DFT results

DFT-r2SCAN gives a neutral copper vacancy (V_{Cu}) in cubic ZrPtCuAl (F-43m) (32-atom cell, from the pure elements) a defect formation energy of 0.0 eV.